DFT results

1. gas-phase reaction SiH2(NHtBu)2 + H2O → SiH2(NHtBu)(OH) + tBuNH2: transition-state theory on PBE0-D3(BJ) (remark: not checked against measurements; the barrier from the reactants' complex may be much higher) log10 of the reaction frequency per molecule (s⁻¹) in 100 Pa of co-reactant at 200 °C -5.4, log10 of the reaction frequency per molecule (s⁻¹) in 100 Pa of co-reactant at 300 °C -4.1, log10 of the reaction frequency per molecule (s⁻¹) in 100 Pa of co-reactant at 400 °C -3.2